First-principles data

- LaYCF [P3m1], 3:3 superlattice: PET-MAD-S 1.6 (machine-learned potential) Voigt–Reuss–Hill shear modulus 51.11 GPa, VRH Young's modulus 125.0 GPa
- Sb3AlAs2P2 [Pm], 2 + 2 superlattice: MACE-MPA-0 (machine-learned potential) Voigt–Reuss–Hill shear modulus 15.10 GPa, VRH Young's modulus 40.46 GPa, Poisson's ratio from the Hill-averaged bulk and shear moduli 0.340, polycrystalline longitudinal sound velocity 3.490 km s⁻¹, polycrystalline transverse sound velocity 1.719 km s⁻¹, Θ_D (elastic) 197.7 K